DFT results

According to r2SCAN meta-GGA, RuAl₅ (P4/mmm) has a density of 4.299 g/cm³, a mean distance to the nearest neighbour of 2.668 Å, a lattice constant a of 3.000 Å, a lattice constant c of 10.12 Å and a mean distance from the Ru site to its 12 nearest neighbours of 2.690 Å. At the r2SCAN meta-GGA level, InAl6P6Sb (R3m) shows a density of 3.100 g/cm³, a mean distance to the nearest neighbour of 2.396 Å, a lattice constant a of 3.978 Å, a lattice constant c of 68.52 Å and a mean distance from the In site to its 4 nearest neighbours of 2.510 Å. According to GGA-PBEsol, Ni₇Mg (Fm3̄m) (+0.5% biaxial strain in the (001) plane) has a density of 8.259 g/cm³, a mean distance to the nearest neighbour of 2.487 Å, a shortest distance from Ni to its first shell of neighbours of 2.487 Å, a longest distance from Ni to its first shell of neighbours of 2.501 Å and a strain normal to the (001) plane of -0.620 %. According to r2SCAN meta-GGA, BaCaCu₂As₂ (P3̄m1) has a density of 5.626 g/cm³, a mean distance to the nearest neighbour of 2.718 Å, a lattice constant a of 4.252 Å, a lattice constant c of 8.565 Å and a mean distance from the Cu site to its 3 nearest neighbours of 2.455 Å. At the r2SCAN meta-GGA level, SrCaCoMoO₆ (P4/n) shows a density of 5.297 g/cm³, a mean distance to the nearest neighbour of 2.046 Å, a lattice constant a of 5.417 Å and a lattice constant c of 8.089 Å. At the GGA-PBEsol level, CoCu (Pm3̄m) shows a density of 9.290 g/cm³, a mean distance to the nearest neighbour of 2.423 Å, a lattice constant a of 2.797 Å and a mean distance from the Cu site to its 8 nearest neighbours of 2.423 Å. At the GGA-PBEsol level, V₄CrRu₃ (P4/mmm) shows a density of 9.066 g/cm³, a mean distance to the nearest neighbour of 2.532 Å, a lattice constant a of 2.933 Å, a lattice constant c of 11.90 Å and a mean distance from the Ru site to its first shell of neighbours of 2.699 Å. At the GGA-PBEsol level, LaGaO3 (Imma) shows a density of 7.289 g/cm³, a mean distance to the nearest neighbour of 2.054 Å, a lattice constant a of 5.466 Å, a lattice constant b of 7.735 Å, a lattice constant c of 5.531 Å and a mean distance from the Ga site to its 6 nearest neighbours of 1.975 Å. In experiments on LaGaO3 (perovskite, Pnma), the density is 7.208 g/cm³ (from unit-cell volume). According to r2SCAN meta-GGA, Na₄TeO₅ (I4) has a density of 3.935 g/cm³, a mean distance to the nearest neighbour of 2.059 Å, a lattice constant a of 7.235 Å, a lattice constant c of 4.830 Å and a mean distance from the Na site to its 6 nearest neighbours of 2.424 Å. At the r2SCAN meta-GGA level, Rb₂Sn₂AsBi (P3m1) shows a density of 5.113 g/cm³, a mean distance to the nearest neighbour of 3.120 Å, a lattice constant a of 4.387 Å, a lattice constant c of 13.49 Å and a mean distance from the As site to its 3 nearest neighbours of 2.815 Å. According to r2SCAN meta-GGA, Mg₃S₂Se (R3m) has a density of 2.507 g/cm³, a mean distance to the nearest neighbour of 2.470 Å, a lattice constant a of 4.082 Å, a lattice constant c of 29.75 Å and a mean distance from the Mg site to its 4 nearest neighbours of 2.494 Å. At the GGA-PBEsol level, RuCo₃NiAg₃ (P1) (P1 order with 43% unlike pairs) shows a density of 10.38 g/cm³, a mean distance to the nearest neighbour of 2.472 Å, a lattice constant a of 4.860 Å, a lattice constant b of 5.245 Å and a lattice constant c of 8.913 Å. At the HSE06+D3 level, CSe₂ (Pa3̄) (at 0.5 GPa) shows a density of 3.028 g/cm³, a mean distance to the nearest neighbour of 1.686 Å and a shortest distance from C to another atom of 1.686 Å. According to GGA-PBEsol, Ti₂TaNbNi₂Ge₁₀ (I4/mmm) has a density of 8.140 g/cm³, a mean distance to the nearest neighbour of 2.484 Å, a lattice constant a of 5.515 Å, a lattice constant c of 16.28 Å and a mean distance from the Ge site to its 12 nearest neighbours of 2.826 Å. At the r2SCAN meta-GGA level, Pb₂CdSnSe₄ (Cmmm) shows a density of 7.272 g/cm³, a mean distance to the nearest neighbour of 2.979 Å, a lattice constant a of 8.521 Å, a lattice constant b of 12.05 Å, a lattice constant c of 4.275 Å and a mean distance from the Se site to its 6 nearest neighbours of 3.017 Å. At the r2SCAN meta-GGA level, Ca₃FeRuSe₈ (R3m) shows a density of 4.532 g/cm³, a mean distance to the nearest neighbour of 2.426 Å, a lattice constant a of 6.667 Å, a lattice constant c of 25.95 Å and a mean distance from the Se site to its first shell of neighbours of 2.284 Å.